Calculations on gaseous Mg(EtCp) (name: (ethylcyclopentadienyl)magnesium) with ωB97X-D3(BJ) yield an energy of zero-point vibrations of 3.838 eV.